crystal; symmetry; method; result; experimental value
MnNi9Ga2; P4/mmm, tetragonal; r2SCAN meta-GGA; "density 9.00 g/cm³; energy above competing phases 6 meV/atom; cohesive energy 4.48 eV/atom; states at Fermi level 0.57 per eV per atom"; -
chalcopyrite-type ZnGeP2; -; r2SCAN meta-GGA; "density 4.17 g/cm³; energy above competing phases -42 meV/atom; cohesive energy 3.32 eV/atom"; density = 4.12 g/cm³ (single crystal)
Mg6FeO8; Fm-3m, cubic; r2SCAN+U; density 3.76 g/cm³; -
HfZrW4; F-43m; r2SCAN meta-GGA; "density 15.15 g/cm³; energy above competing phases 0 meV/atom; cohesive energy 7.47 eV/atom; states at Fermi level 0.37 per eV per atom"; -